DD-RSH-CAM gives Re on W's site in WO3 [P21/c] (remark: a lower state may be missing; a further charge may be stable) a most positive thermodynamically stable charge state of 1 e and a lowest stable charge state q of -1 e.
r2SCAN meta-GGA predicts that an O atom (bonded to 1 Ga and 3 Zn; 3.11 Å from the defect) at interstitial H (charge -1; as a hydroxyl; nearest metals Ga at 2.3 Å, Zn at 2.4 Å, Ga at 2.6 Å, Ga at 2.7 Å and Zn at 2.8 Å) in amorphous Ga-Zn-O with Ga:Zn = 1:2 (remark: such values missed their lab check; a learned potential made the glass; it may ionize in a larger cell; metals trap two of the electrons, and in HSE06 such forms are almost never as stable as charge +1; the sign means little, as η is near 1) has a ¹⁷O C_Q of 1.02 MHz and a quadrupole asymmetry parameter η of 0.96.